At the one-shot HSE06 on r2SCAN+rVV10 orbitals and geometries level, a free-standing (100) film of 6 cation layers cut from antipolar orthorhombic (Pbca) Hf0.5Zr0.5O2 (indexed on a 10.0 × 5.2 × 5.1 Å cell, Hf and Zr in alternate planes, with 1 × (O replaced by NH) on each face per 27 Å² cell) (remark: not checked against measurements; sensitive to the arrangement of H; the k-mesh can miss a band edge) shows an electron affinity from the bulk CBM, averaged over both surfaces of 2.05 eV.

At the one-shot HSE06 on r2SCAN+rVV10 orbitals and geometries level, a free-standing (110) film of 8 cation layers cut from polar orthorhombic (Pca21) HfO2 (polar axis c, with 3 × (O replaced by 2 F) on each face per 36 Å² cell) (remark: this method missed its lab check; it may have no barrier to the lower form; only metastable; the k-mesh can miss a band edge) shows an IP (bulk VBM, average of both sides) of 10.71 eV.

According to RPBE-D3//r2SCAN+rVV10, atomic Cl adsorbed on Si(111), with one CH3 on each top Si atom (surface coverage 0.87 /nm²) (remark: not checked against measurements; the gap nearly closes, so it's sensitive to the cell and method) has an E_slab+ads − E_slab − E_ads,free of -1.15 eV and an E(adsorbate/surface) − E(surface) − ½E(Cl2) of 0.14 eV.

According to ωB97X-D3(BJ), the transition state of the gas-phase abstraction RhCl3 + H → RhCl2 + HCl (doublet path) has a distance between the Rh and Cl atoms of the bond being broken of 2.29 angstrom, a bond order (Mayer) of the Rh–Cl bond undergoing cleavage of 0.74, a distance between the H and Cl atoms of the bond being made of 1.64 angstrom and a Mayer bond order (MBO) of the H–Cl bond being formed of 0.38.